Computed values

## θ-aluminium oxide, Si–N complex (Si$_\text{Al}$–N$_\text{O}$), charge-state-specific ground-state geometry
HSE06 results
remark: the pair may not be bound; the supercell may bias an open shell's anisotropy; not checked against measurements
thermodynamic transition level ε(+2/+1) relative to the valence band maximum at a hydrostatic volumetric strain of -1.5%: 0.457 eV
thermodynamic transition level ε(+2/+1) relative to the valence band maximum at a hydrostatic volumetric strain of +1.5%: 0.539 eV
thermodynamic transition level ε(+2/+1) relative to the valence band maximum under -2% biaxial strain in the (001) plane: 0.164 eV
thermodynamic transition level ε(+2/+1) relative to the valence band maximum under +2% biaxial strain in the (001) plane: 0.809 eV
thermodynamic transition level ε(+2/+1) relative to the valence band maximum, uniaxial stress along [100] giving -1% strain: 0.393 eV
thermodynamic transition level ε(+2/+1) relative to the valence band maximum, uniaxial stress along [100] giving +1% strain: 0.601 eV

## wurtzite GaN [P63mc], Li on Ga's site next to interstitial H, in its lowest form at each charge
HSE06 results
remark: not checked against measurements
thermodynamic transition level ε(+1/0) relative to the valence band maximum at a hydrostatic volumetric strain of -1.5%: 0.085 eV
thermodynamic transition level ε(+1/0) relative to the valence band maximum at a hydrostatic volumetric strain of +1.5%: 0.132 eV
thermodynamic transition level ε(+1/0) relative to the valence band maximum under -2% biaxial strain in the (001) plane: 0.015 eV
thermodynamic transition level ε(+1/0) relative to the valence band maximum under +2% biaxial strain in the (001) plane: 0.078 eV
CTL (+1/0) from the valence band edge at -1% strain, [100] uniaxial loading, most favourable orientation: 0.046 eV
CTL (+1/0) from the valence band edge at +1% strain, [100] uniaxial loading, most favourable orientation: 0.074 eV